First-principles data

DD-PBE0 on r2SCAN+rVV10 geometries predicts that anatase-type TiO₂ doped with 1 Ti-site Ca and 2 O-site F per 8 formula units (lowest arrangement found, stress-free, space group P-42m) (remark: not checked against measurements) has a calculated VBM–CBM gap of 3.8 eV.
HSE06 on r2SCAN+rVV10 geometries predicts that polar orthorhombic (Pca21) HfO2 with Sr on 6.25% of the cation sites and compensating vacancies on 3.12% of the O sites ((001) film at -2% biaxial strain, one quasi-random Hf30Sr2O62 cell) (remark: not checked against measurements) has a calculated VBM–CBM gap (counting any defect levels) of 5.3 eV.
HSE06 on r2SCAN+rVV10 geometries predicts that monoclinic ZrO₂ (P21/c) alloyed with Ce at 6.25% of the metal sites (clamped to the polar phase's (001) plane at +2% biaxial strain, in its own lowest orientation, one quasi-random Zr30Ce2O64 cell) (remark: not checked against measurements) has a calculated VBM–CBM gap (counting any defect levels) of 4.1 eV.
HSE06 on r2SCAN+rVV10 geometries predicts that Pca2₁ HfO₂ with 6.25% Fe on cation sites, compensated by vacancies on 1.56% of O sites (stress-free, one quasi-random Hf30Fe2O63 cell) (remark: not checked against measurements) has a calculated VBM–CBM gap (counting any defect levels) of 3.7 eV.
HSE06 on r2SCAN+rVV10 geometries gives the P21/c monoclinic phase of ZrO₂ with Sr dopants at 3.12% of cation sites and charge-neutralizing O vacancies at 1.56% of sites (clamped to the polar phase's (001) plane at +1% biaxial strain, in its own lowest orientation, one quasi-random Zr31SrO63 cell) (remark: not checked against measurements) a calculated VBM–CBM gap (counting any defect levels) of 5.2 eV.
r2SCAN gives Ga-doped tetragonal (P42/nmc) Hf₀.₅Zr₀.₅O₂ with Ga on 6.25% of cation sites and compensating vacancies on 1.56% of O sites (clamped to the polar phase's (111) plane at +1% biaxial strain, in its own lowest orientation, one quasi-random Hf15Zr15Ga2O63 cell) (remark: not checked against measurements; the tetragonal cell is distorted, and is tetragonal only on average) a calculated VBM–CBM gap (counting any defect levels) of 4.7 eV.
r2SCAN+rVV10 gives layered hexagonal GaN doped with 8.33 cat% Y, held flat (clamped to the wurtzite phase's (0001) plane at -3% biaxial strain, one quasi-random Ga44Y4N48 cell) (remark: the same calculation in HSE06 missed its lab check) a calculated VBM–CBM gap (counting any defect levels) of 2.0 eV.
HSE06 on r2SCAN+rVV10 geometries gives a two-layer WSe₂/MoSSe heterostack (bottom to top: WSe₂, then Se-Mo-S, on sites AbA BaB) (sites lettered from the bottom, anions in capitals, strained to a common lattice) (remark: not checked against measurements) a calculated VBM–CBM gap of 1.7 eV.
HSE06 on r2SCAN+rVV10 geometries gives an antiparallel PtS₂ homobilayer with the stacking sequence AbC AcB (sites lettered from the bottom, anions in capitals) (remark: not checked against measurements) a calculated VBM–CBM gap of 1.9 eV.
HSE06 on r2SCAN+rVV10 geometries gives non-polar orthorhombic (Pbcn) HfO2 with Sm on 6.25% of the cation sites and compensating vacancies on 1.56% of the O sites (stress-free, one quasi-random Hf30Sm2O63 cell) (remark: not checked against measurements; 4f levels left out) a calculated VBM–CBM gap (counting any defect levels) of 5.4 eV.
HSE06 on r2SCAN+rVV10 geometries predicts that wurtzite GaN with Mg on 25% of the cation sites and Ta on 12.5% of the cation sites (stress-free, one quasi-random Ga30Mg12Ta6N48 cell, lowest unconstrained path found for polarization reversal in 48 formula units) has a calculated VBM–CBM gap (at the transition state) of 2.9 eV.
HSE06 on r2SCAN+rVV10 geometries gives Pca2_1 ZrO₂:Ge (6.25% of cation sites) with the dopants placed in successive adjacent cation planes perpendicular to the polar phase's c axis (stress-free, Zr30Ge2O64 cell, uniform polarization reversal through the tetragonal structure) a calculated VBM–CBM gap (at the transition state) of 5.6 eV.
r2SCAN predicts that Pca21-phase Hf₀.₅Zr₀.₅O₂ with lanthanum on 6.25% of its cation sites, 1.56% of its O sites vacant to compensate and a further 3.12% vacant without compensation (stress-free, one quasi-random Hf15Zr15La2O61 cell) (remark: not checked against measurements) has a calculated VBM–CBM gap (counting any defect levels) of 0.6 eV.
r2SCAN gives Pca2₁ ZrO₂ with 3.12% Ca on cation sites, compensated by vacancies on 1.56% of O sites (clamped to the polar phase's (111) plane at +2% biaxial strain, in its own lowest orientation, one quasi-random Zr31CaO63 cell) (remark: not checked against measurements) a calculated VBM–CBM gap (counting any defect levels) of 4.0 eV.
HSE06 on r2SCAN+rVV10 geometries gives a (001) superlattice of rutile TiO2 and GeO2 (5 and 1 cation planes in turn, stress-free, space group C2/m) (remark: not checked against measurements) a calculated VBM–CBM gap of 3.4 eV.
r2SCAN+rVV10 predicts that a parallel bilayer of WSi2N4 on MoSi2N4 in AbBcBbA BcCaCcB stacking (sites lettered from the bottom, anions in capitals, strained to a common lattice) (remark: not checked against measurements) has a calculated VBM–CBM gap of 1.8 eV.